With r²SCAN+rVV10, we obtain for Ba2PdAg3Sb4 (P-4m2) a plasma frequency of 4.14 eV, a rms Fermi velocity of 6.32 ×10⁵ m/s, a resistivity times mean free path of 19.8 ×10⁻¹⁶ Ω m², a lowest plasma frequency of 2.55 eV, a highest plasma frequency of 4.74 eV and a resistivity times mean free path along best axis of 15.5 ×10⁻¹⁶ Ω m².

With r2SCAN meta-GGA, we obtain for Sr2PdP2 (C2/m) a plasma frequency of 2.38 eV, a rms Fermi velocity of 3.72 ×10⁵ m/s, a resistivity times mean free path of 36.4 ×10⁻¹⁶ Ω m², a lowest plasma frequency of 0.75 eV, a highest plasma frequency of 3.76 eV and a resistivity times mean free path along best axis of 16.0 ×10⁻¹⁶ Ω m².

Calculations on Nb3AuN (Cmcm) with r2SCAN meta-GGA yield a plasma frequency of 2.99 eV, a rms Fermi velocity of 2.92 ×10⁵ m/s, a resistivity times mean free path of 17.1 ×10⁻¹⁶ Ω m², a lowest plasma frequency of 2.49 eV, a highest plasma frequency of 3.43 eV and a resistivity times mean free path along best axis of 14.0 ×10⁻¹⁶ Ω m².

With r2SCAN meta-GGA, we obtain for ScHf3Ir2 (Pmc21) a plasma frequency of 2.66 eV, a rms Fermi velocity of 2.60 ×10⁵ m/s, a resistivity times mean free path of 20.1 ×10⁻¹⁶ Ω m², a lowest plasma frequency of 2.09 eV, a highest plasma frequency of 3.41 eV and a resistivity times mean free path along best axis of 12.6 ×10⁻¹⁶ Ω m².

Calculations on Sc3CuZn (Cmcm) with r2SCAN meta-GGA yield a plasma frequency of 3.18 eV, a rms Fermi velocity of 3.39 ×10⁵ m/s, a resistivity times mean free path of 17.8 ×10⁻¹⁶ Ω m², a lowest plasma frequency of 0.92 eV, a highest plasma frequency of 3.87 eV and a resistivity times mean free path along best axis of 12.3 ×10⁻¹⁶ Ω m².

Calculations on Fe6Pd12Au (R-3) with r2SCAN meta-GGA yield a plasma frequency of 5.02 eV, a rms Fermi velocity of 4.80 ×10⁵ m/s, a resistivity times mean free path of 13.9 ×10⁻¹⁶ Ω m², a lowest plasma frequency of 4.94 eV, a highest plasma frequency of 5.17 eV and a resistivity times mean free path along best axis of 13.2 ×10⁻¹⁶ Ω m².

Calculations on MgNb3Co8 (P3m1) with r2SCAN meta-GGA yield a plasma frequency of 2.56 eV, a rms Fermi velocity of 1.86 ×10⁵ m/s, a resistivity times mean free path of 15.6 ×10⁻¹⁶ Ω m², a lowest plasma frequency of 2.28 eV, a highest plasma frequency of 2.69 eV and a resistivity times mean free path along best axis of 14.8 ×10⁻¹⁶ Ω m².

With r²SCAN+rVV10, we obtain for Ba4BiP (P4/mmm) a plasma frequency of 2.24 eV, a rms Fermi velocity of 4.17 ×10⁵ m/s, a resistivity times mean free path of 42.3 ×10⁻¹⁶ Ω m², a lowest plasma frequency of 2.18 eV, a highest plasma frequency of 2.34 eV and a resistivity times mean free path along best axis of 40.8 ×10⁻¹⁶ Ω m².

Calculations on Sc5BSe4 (I4/m) with r2SCAN meta-GGA yield a plasma frequency of 3.59 eV, a rms Fermi velocity of 5.09 ×10⁵ m/s, a resistivity times mean free path of 19.7 ×10⁻¹⁶ Ω m², a lowest plasma frequency of 3.31 eV, a highest plasma frequency of 4.09 eV and a resistivity times mean free path along best axis of 16.3 ×10⁻¹⁶ Ω m².

Calculations on TaV5 (P6_3/mmc) with r2SCAN meta-GGA yield a plasma frequency of 2.42 eV, a rms Fermi velocity of 1.65 ×10⁵ m/s, a resistivity times mean free path of 15.4 ×10⁻¹⁶ Ω m², a lowest plasma frequency of 2.27 eV, a highest plasma frequency of 2.50 eV and a resistivity times mean free path along best axis of 14.5 ×10⁻¹⁶ Ω m².

Calculations on SrLa4Mg5 (P4/mmm) with r2SCAN meta-GGA yield a plasma frequency of 2.64 eV, a rms Fermi velocity of 3.21 ×10⁵ m/s, a resistivity times mean free path of 26.5 ×10⁻¹⁶ Ω m², a lowest plasma frequency of 2.48 eV, a highest plasma frequency of 2.71 eV and a resistivity times mean free path along best axis of 24.2 ×10⁻¹⁶ Ω m².

Calculations on BaPd4Pt (Cmmm) with r2SCAN meta-GGA yield a plasma frequency of 4.36 eV, a rms Fermi velocity of 4.12 ×10⁵ m/s, a resistivity times mean free path of 11.5 ×10⁻¹⁶ Ω m², a lowest plasma frequency of 3.59 eV, a highest plasma frequency of 4.99 eV and a resistivity times mean free path along best axis of 8.35 ×10⁻¹⁶ Ω m².